Relaxed structures from a DFT study of Mn on Ga's site next to S on N's site in GaN (P63mc)

They can include metastable forms, forms that only their symmetry keeps from distorting, and reference structures, such as a clean host or a free molecule. Many lattices were held, and may come from another functional. Learned potentials proposed many of the starting structures, and made any amorphous part.

A supercell with the defect (35 Ga, 1 Mn, 35 N and 1 S atoms, net moment 5 μB), relaxed in r2SCAN:
72
Lattice="-7.9599 2.7574 5.1846 7.9599 -2.7574 5.1846 4.7759 8.2721 5.1846" pbc="T T T"
N 0.004 1.849 1.955
Ga -1.581 0.922 2.582
Ga 1.601 0.937 2.613
N 6.381 -1.843 4.55
N -1.532 0.923 4.539
N 4.769 0.918 4.539
N -3.146 3.716 4.548
N 0.004 3.689 4.547
N 3.176 3.654 4.549
N 1.611 0.945 4.557
Ga 4.797 -0.914 5.14
Ga 3.194 1.837 5.198
Ga 6.342 1.815 5.193
Ga 0.044 1.854 5.19
Ga -1.566 4.635 5.19
Ga 1.602 4.587 5.19
Ga 4.754 4.601 5.183
Ga 3.141 7.341 5.187
Ga -2.964 1.957 5.276
N 4.807 -0.902 7.089
N -0.002 1.849 7.131
N 3.202 1.835 7.139
N 6.37 1.838 7.142
N -4.769 4.598 7.134
N -1.587 4.601 7.138
N 1.595 4.589 7.141
N 4.768 4.597 7.136
N -0.006 7.319 7.093
N 3.168 7.353 7.147
N -3.156 1.849 7.184
N 7.96 4.565 7.182
N 6.355 7.358 7.304
Ga -1.564 0.91 7.796
Ga 1.597 0.935 7.773
Ga 4.783 0.918 7.779
Ga 7.965 0.925 7.782
Ga -3.182 3.7 7.786
Ga 0.001 3.679 7.783
Ga 3.187 3.671 7.782
Ga 6.341 3.672 7.788
Ga 9.57 3.66 7.796
Ga -4.769 6.43 7.787
Ga -1.597 6.435 7.78
Ga 1.585 6.427 7.776
Ga 4.759 6.426 7.804
Ga 7.957 6.435 7.777
N 1.588 1.07 9.68
N -0.018 3.709 9.732
N 3.209 3.678 9.728
N 6.349 3.692 9.724
N 9.524 3.661 9.732
N -1.626 6.398 9.733
N 1.609 6.385 9.73
N 4.744 6.428 9.748
N 7.968 6.428 9.747
N -3.327 9.129 9.678
S -0.025 9.209 9.72
Ga 7.946 4.574 10.329
Ga 6.339 7.369 10.304
Ga 3.187 1.841 10.367
Ga -0.002 1.877 10.366
Ga 1.616 4.55 10.37
Ga 4.769 4.602 10.382
Ga 3.171 7.356 10.376
Ga -0.005 7.106 10.46
Mn -1.908 10.289 10.503
N 1.601 4.587 12.322
N 4.779 4.589 12.324
N 3.168 7.361 12.315
N 6.332 7.375 12.261
Ga 7.953 6.44 12.661
Ga 4.762 6.432 12.955

A supercell with the defect (35 Ga, 1 Mn, 35 N and 1 S atoms, net moment 5 μB), relaxed in HSE06:
72
Lattice="-7.9599 2.7574 5.1846 7.9599 -2.7574 5.1846 4.7759 8.2721 5.1846" pbc="T T T"
N 0.005 1.847 1.954
Ga -1.582 0.921 2.581
Ga 1.602 0.938 2.617
N 6.381 -1.845 4.55
N -1.532 0.924 4.54
N 4.769 0.918 4.54
N -3.146 3.716 4.549
N 0.002 3.688 4.548
N 3.174 3.654 4.55
N 1.611 0.946 4.56
Ga 4.798 -0.913 5.138
Ga 3.194 1.837 5.197
Ga 6.341 1.815 5.192
Ga 0.043 1.853 5.189
Ga -1.567 4.636 5.189
Ga 1.599 4.586 5.189
Ga 4.752 4.601 5.182
Ga 3.137 7.337 5.183
Ga -2.958 1.96 5.277
N 4.807 -0.902 7.088
N -0.003 1.849 7.131
N 3.203 1.837 7.14
N 6.37 1.838 7.142
N -4.769 4.598 7.136
N -1.587 4.601 7.138
N 1.594 4.588 7.142
N 4.77 4.597 7.137
N -0.006 7.319 7.092
N 3.169 7.353 7.146
N -3.155 1.85 7.183
N 7.959 4.564 7.182
N 6.355 7.359 7.318
Ga -1.565 0.909 7.795
Ga 1.597 0.937 7.773
Ga 4.783 0.919 7.778
Ga 7.964 0.924 7.781
Ga -3.181 3.7 7.786
Ga 0.001 3.679 7.782
Ga 3.188 3.672 7.781
Ga 6.341 3.671 7.788
Ga 9.569 3.659 7.795
Ga -4.769 6.43 7.786
Ga -1.596 6.436 7.779
Ga 1.585 6.426 7.775
Ga 4.759 6.426 7.808
Ga 7.957 6.436 7.777
N 1.587 1.081 9.678
N -0.019 3.711 9.733
N 3.21 3.681 9.729
N 6.349 3.692 9.725
N 9.52 3.659 9.731
N -1.625 6.398 9.735
N 1.608 6.384 9.731
N -3.336 9.125 9.676
S -0.011 9.202 9.715
N 4.745 6.429 9.751
N 7.969 6.428 9.751
Ga 7.945 4.573 10.327
Ga 6.339 7.37 10.305
Ga 3.187 1.845 10.366
Ga -0.002 1.881 10.364
Ga 1.616 4.55 10.369
Ga 4.769 4.603 10.382
Ga 3.171 7.355 10.376
Ga -0.005 7.101 10.462
Mn -1.905 10.288 10.503
N 1.6 4.586 12.322
N 4.78 4.588 12.325
N 3.167 7.36 12.315
N 6.333 7.375 12.263
Ga 7.954 6.44 12.652
Ga 4.761 6.431 12.955

A supercell with the defect (35 Ga, 1 Mn, 35 N and 1 S atoms, net moment 5 μB), relaxed in PBEsol:
72
Lattice="-7.9599 2.7574 5.1846 7.9599 -2.7574 5.1846 4.7759 8.2721 5.1846" pbc="T T T"
N 0.003 1.85 1.956
Ga -1.582 0.921 2.583
Ga 1.601 0.937 2.608
N 6.378 -1.842 4.548
N -1.535 0.922 4.539
N 4.769 0.919 4.539
N -3.147 3.715 4.547
N 0.004 3.689 4.548
N 3.178 3.657 4.549
N 1.61 0.945 4.553
Ga 4.794 -0.914 5.139
Ga 3.192 1.837 5.197
Ga 6.344 1.814 5.193
Ga 0.042 1.853 5.189
Ga -1.566 4.634 5.191
Ga 1.602 4.588 5.191
Ga 4.758 4.603 5.184
Ga 3.148 7.344 5.188
Ga -2.969 1.954 5.273
N 4.806 -0.903 7.09
N -0.001 1.847 7.131
N 3.2 1.834 7.14
N 6.369 1.838 7.142
N -4.769 4.598 7.134
N -1.586 4.6 7.139
N 1.595 4.589 7.142
N 4.769 4.596 7.135
N -0.006 7.32 7.094
N 3.168 7.353 7.148
N -3.156 1.849 7.181
N 7.961 4.565 7.182
N 6.354 7.358 7.29
Ga -1.565 0.911 7.794
Ga 1.596 0.931 7.775
Ga 4.783 0.918 7.779
Ga 7.965 0.926 7.782
Ga -3.182 3.7 7.786
Ga 0.002 3.678 7.784
Ga 3.187 3.671 7.782
Ga 6.343 3.673 7.788
Ga 9.572 3.66 7.796
Ga -4.768 6.431 7.787
Ga -1.595 6.436 7.78
Ga 1.585 6.427 7.776
Ga 4.759 6.426 7.799
Ga 7.957 6.436 7.771
N 1.588 1.053 9.685
N -0.016 3.704 9.733
N 3.209 3.675 9.728
N 6.35 3.692 9.725
N 9.529 3.663 9.733
N -1.624 6.398 9.733
N 1.609 6.386 9.73
N 4.745 6.428 9.744
N 7.967 6.429 9.742
N -3.312 9.137 9.683
S -0.051 9.224 9.73
Ga 7.948 4.575 10.328
Ga 6.339 7.368 10.303
Ga 3.186 1.837 10.368
Ga -0.003 1.868 10.369
Ga 1.615 4.549 10.37
Ga 4.769 4.601 10.382
Ga 3.172 7.355 10.376
Ga -0.004 7.111 10.458
Mn -1.914 10.293 10.51
N 1.601 4.588 12.322
N 4.78 4.59 12.325
N 3.17 7.36 12.316
N 6.333 7.374 12.258
Ga 7.954 6.44 12.666
Ga 4.766 6.434 12.957

A supercell with the defect (35 Ga, 1 Mn, 35 N and 1 S atoms, net moment 5 μB), relaxed in RPBE:
72
Lattice="-7.9599 2.7574 5.1846 7.9599 -2.7574 5.1846 4.7759 8.2721 5.1846" pbc="T T T"
N 0.003 1.85 1.956
Ga -1.582 0.92 2.582
Ga 1.602 0.938 2.608
N 6.38 -1.843 4.548
N -1.536 0.921 4.537
N 4.769 0.919 4.539
N -3.147 3.715 4.547
N 0.004 3.689 4.548
N 3.178 3.656 4.549
N 1.61 0.946 4.554
Ga 4.795 -0.914 5.139
Ga 3.193 1.837 5.197
Ga 6.343 1.815 5.194
Ga 0.042 1.853 5.188
Ga -1.566 4.634 5.191
Ga 1.603 4.587 5.191
Ga 4.758 4.604 5.184
Ga 3.147 7.343 5.188
Ga -2.971 1.953 5.273
N 4.808 -0.903 7.092
N -0.001 1.847 7.13
N 3.201 1.834 7.14
N 6.37 1.839 7.142
N -4.768 4.598 7.133
N -1.586 4.601 7.139
N 1.595 4.588 7.142
N 4.769 4.596 7.135
N -0.005 7.319 7.096
N 3.168 7.353 7.147
N -3.157 1.848 7.182
N 7.962 4.566 7.182
N 6.357 7.357 7.298
Ga -1.564 0.91 7.795
Ga 1.597 0.93 7.773
Ga 4.783 0.918 7.78
Ga 7.965 0.927 7.782
Ga -3.181 3.699 7.785
Ga 0.002 3.678 7.783
Ga 3.187 3.67 7.782
Ga 6.342 3.673 7.788
Ga 9.572 3.659 7.796
Ga -4.768 6.431 7.787
Ga -1.595 6.436 7.781
Ga 1.585 6.427 7.776
Ga 4.758 6.424 7.8
Ga 7.959 6.434 7.771
N 1.589 1.057 9.682
N -0.017 3.706 9.733
N 3.209 3.675 9.728
N 6.349 3.693 9.725
N 9.527 3.661 9.733
N -1.625 6.399 9.733
N 1.609 6.388 9.729
N 4.743 6.427 9.746
N 7.968 6.428 9.744
N -3.314 9.134 9.679
S -0.053 9.225 9.73
Ga 7.948 4.575 10.328
Ga 6.339 7.368 10.299
Ga 3.188 1.837 10.368
Ga -0.003 1.871 10.369
Ga 1.616 4.549 10.369
Ga 4.768 4.602 10.383
Ga 3.17 7.356 10.376
Ga -0.005 7.114 10.458
Mn -1.92 10.297 10.514
N 1.601 4.587 12.322
N 4.78 4.59 12.325
N 3.17 7.36 12.315
N 6.332 7.375 12.257
Ga 7.953 6.44 12.666
Ga 4.767 6.434 12.954
